Calculations on an In atom (neighbours O at 2.01, 2.06, 2.11 and 2.16 Å; nearest metal Zn at 2.92 Å; 2.59 Å from the defect) at an O vacancy (charge +2; the missing O was bonded to 2 In and 1 Ga; nearest metals Ga at 1.8 Å, In at 2.4 Å, In at 2.6 Å, Zn at 3.2 Å and In at 3.5 Å) in a-In–Ga–Zn–O with cation ratio In:Ga:Zn = 5:1:6 with LAK ΔSCF on r2SCAN geometries (remark: not checked against measurements; a learned potential made the glass; without the cell's charged background, about 0.2 eV higher per unit of positive charge) yield an indium 3d core-level binding energy minus its mean value in the film without defects of 0.64 eV.
Calculations on an In atom (bonded to 6 O; 2.65 Å from the defect) at interstitial H (charge +1; as a hydroxyl; nearest metals In at 2.5 Å, In at 2.6 Å, In at 2.6 Å, In at 3.0 Å and In at 3.4 Å) in amorphous In2O3 with r2SCAN (remark: not checked against measurements; a learned potential made the glass; without the cell's charged background, about 0.2 eV higher per unit of positive charge; with the core hole its sign may differ) yield an initial-state In 1s core-level shift (CLS) from the mean In binding energy in the defect-free film of -0.27 eV and a change in the atom's initial-state In 1s binding energy on introducing the defect of 0.44 eV.
Calculations on the reaction O-AlEt2* + N2O → O-AlEt(OEt)* + N2 (oxidant's insertion; following O-H* + AlEt3 → O-AlEt2* + C2H6; the grafted Al is bonded to one O and one OH of the surface) on α-cristobalite SiO2(101) with a single-silanol density of 4.9 nm⁻² (computational cell spanning 1.63 nm^2) with r2SCAN+rVV10 yield a net Hirshfeld charge on the reacting C centre at the saddle point of -0.13 e, a net Hirshfeld charge on the reacting N centre at the saddle point of 0.14 e, a net Hirshfeld charge on the reacting O centre at the saddle point of -0.13 e, a top of the slab's occupied states referenced to vacuum after the step once any gaseous product has left of -6.35 eV and a lowest unoccupied eigenvalue of the final-state slab (E_vac = 0, any gas-phase product removed) of -1.55 eV.
With DD-r2SCAN, we obtain for a tin atom occupying a hafnium lattice site adjacent to a hydrogen interstitial defect (Sn_Hf–H_i) in monoclinic HfO2 (total spin moment of 1 μB in the 0 charge state and 0 μB in the -1 charge state, with a metastable structure in the -1 charge state) (remark: one charge is never the lowest (negative U)) an acceptor level (0/−1) above Ev of 4.60 eV and an acceptor level (0/−1) below Ec of 1.98 eV.
With RPBE//r2SCAN+rVV10, we obtain for bare Ru(10-10) following sulfur adsorption, 8.7 × 10¹⁴ cm⁻² S added (in-plane supercell area: 0.92 nm2) (remark: r2SCAN+rVV10 missed its lab check on level shifts; r2SCAN+rVV10's magnetism here may be an artefact) a Φ of 5.02 eV and a ΔΦ relative to the unmodified surface of 0.46 eV.
With DD-r2SCAN, we obtain for a silicon atom occupying a boron lattice site adjacent to a silicon atom occupying a boron lattice site (Si_B–Si_B) in c-BN (most stable geometry for each charge state) (remark: not checked against measurements) a lowest eigenvalue of the elastic dipole tensor in charge state 0 (positive for lattice expansion) of 28.5 eV, an intermediate eigenvalue of the elastic dipole tensor in charge state 0 (positive for lattice expansion) of 40.2 eV and an elastic dipole tensor, max. principal value (q = 0, > 0 for expansion) of 41.3 eV.
Calculations on a lithium atom occupying a zinc lattice site adjacent to a lithium atom occupying a zinc lattice site (Li_Zn–Li_Zn) in monoclinic InGaZnO4 (indium gallium zinc oxide) (P2/m, no. 10) (ordered cations, spin moment of 1 μB in the +1 charge state and 0 μB in the 0 charge state) with HSE06 (remark: the carrier changes its orbital on the way; such barriers missed their lab check, and real ones can be far lower) yield a classical electron trapping barrier from configuration-coordinate potential energy curves, defect charge +1 before capture of 0.53 eV.
With r2SCAN+rVV10, we obtain for an S vacancy with added H near the interface of h-BN on monolayer MoS2 (1.5 Å into the monolayer MoS2 from interface 1) (remark: one site in one model; one charge is only metastable; includes a wider rearrangement of the stack; the same calculation in HSE06 missed its lab check) a (-1/-2) charge transition level above the VBM of monolayer MoS2 of 2.31 eV.
With harmonic transition-state theory on RPBE//rev-vdW-DF2, we obtain for AlH(CH3)* → AlH* + CH3* on the Al/Cu-terminated η2-CuAl(001) surface, indexed with b < c < a (remark: the barrier may be too low, as DFT didn't follow the whole path) a decadic logarithm of the forward rate coefficient in s⁻¹ at 200 °C of 1.7, a decadic logarithm of the forward rate coefficient in s⁻¹ at 300 °C of 3.6, a decadic logarithm of the forward rate coefficient in s⁻¹ at 400 °C of 4.8 and a log10 kb (s⁻¹ per site, unit coverages) at 300 °C of 5.2.
Calculations on a hydroxyl's O at an O vacancy holding two H (charge +2) in a-In–Ga–Zn–O with cation ratio In:Ga:Zn = 10:1:1 with LAK on r2SCAN geometries (remark: such values missed their lab check; a learned potential made the glass; some sites include a lasting rearrangement of the glass) yield an absolute value of C_Q(¹⁷O), averaged over 7 sites of 5.96 MHz, a ¹⁷O C_Q magnitude (min of 7 sites) of 2.51 MHz, an upper end of the range of ¹⁷O C_Q magnitudes across 7 sites of 7.06 MHz and a 1σ scatter of absolute ¹⁷O C_Q values over 7 sites of 1.64 MHz.
With r2SCAN+rVV10//rev-vdW-DF2, we obtain for Ni(cyclo[CCHCHCHCH]) adsorbed on Al-terminated Ni2Al3(10-11) (remark: the same calculation in rev-vdW-DF2 missed its lab check) an E_f [reference phases: Ni(s), CH4(g), H2(g)] of 4.86 eV.
Calculations on an ordered monolayer of the carboxylic acid C11H5F17O2 (R-COOH → RCOO* + H*, R = 1H,1H,2H,2H-perfluorodecyl, H* on a surface anion) on bare rutile TiO2(110) (2.61 molecules per nm², 1 per cell) with optB88-vdW on rev-vdW-DF2 geometries (remark: this kind of calculation missed its lab check; sensitive to the slab's thickness; such changes were mostly too negative) yield a ΔWF upon coating (vacuum-level offset, band bending not included) of -0.20 eV.
Calculations on a C atom (bonded to O and Co, and to Cu of the surface; one of 4 alike) of intact adsorbed dicobalt hexacarbonyl tert-butylacetylene on bare Cu(111) surface (areal coverage of 0.67 per square nanometer) with RPBE ΔSCF on r2SCAN+rVV10 geometries (remark: not checked against measurements; partly dissociated, with a bond stretched by over 18%) yield a core-level C 1s binding-energy shift (relative to C bonded to O and Co in gaseous CCTBA, a mean over 6 such atoms, after adding the adsorbate-free surface's work function) of -2.48 eV.
With PBEsol on HSE06 geometries, we obtain for interstitial H (charge -1; 3.2 Å into the amorphous Al2O3 from the interface at the N face (000-1) of GaN; nearest its centre are H at 0.0 Å, Al at 1.7 Å and Al at 1.8 Å) in a stack of Al2O3 on GaN(0001) (remark: atoms' shifts narrowly missed their lab check; one small model of the interface; the glass has partly ordered; includes a wider rearrangement of the stack) a defect-induced ΔEB(Al 2p) (initial state, one atom 3.1 Å from the defect center, higher of 2 distinct values there) of -0.14 eV and a mean initial-state Al 2p core-electron binding energy shift (ΔCEBE) induced by the defect on 2 atoms lying 3.2 Å from its centre of -0.41 eV.
With HSE06 on r2SCAN geometries, we obtain for an O atom (bonded to 1 In, 2 Ga and 1 Zn; to 2 In and 2 Zn without the defect; 2.87 Å from the defect) at interstitial H (charge -1; as H on metal; nearest metals Zn at 1.7 Å, Zn at 2.0 Å, In at 2.4 Å, In at 2.8 Å and Ga at 3.6 Å) in a-In–Ga–Zn–O with cation ratio In:Ga:Zn = 2:3:1 (remark: such values missed their lab check; a learned potential made the glass; usually not the lowest form at this charge; includes a lasting rearrangement of the glass) a ¹⁷O quadrupole coupling constant (C_Q) of 3.96 MHz.
With r2SCAN, we obtain for an O atom (bonded to 1 In and 3 Zn; 2.82 Å from the defect) at an O vacancy (charge +2; the missing O was bonded to 1 In and 3 Zn; nearest metals Zn at 1.9 Å, Zn at 2.1 Å, In at 2.5 Å, Zn at 2.6 Å and Zn at 3.1 Å) in a-In–Ga–Zn–O with cation ratio In:Ga:Zn = 2:1:3 (remark: such values missed their lab check; a learned potential made the glass) a ¹⁷O quadrupole coupling constant (C_Q) of -1.66 MHz and a quadrupole asymmetry parameter η of 0.48.